Calculated properties

monoclinic ordered In0.5Ga0.5As (Cm) (Cm-type order, 39% pairs of dissimilar atoms) was studied in r2SCAN+rVV10 (remark: doubtful: it includes the strain energy of another functional's geometry), where its E_rel (reference: Cm ordering, 56% unlike pairs) equals 4.181 meV per atom.

Within rigid-ion Morse (force field), monoclinic ordered Mg0.5Zn0.5O (Cm) (Cm-type order, 50% pairs of dissimilar atoms) is found to have an E_rel (reference: Cm ordering, 56% unlike pairs) of 0.302 meV per atom.

Within SCAN, monoclinic ordered Ga0.5Al0.5Sb (Cm) (remark: doubtful: it includes the strain energy of another functional's geometry) is found to have an E_rel (reference: Cm ordering, 56% unlike pairs) of -0.295 meV per atom.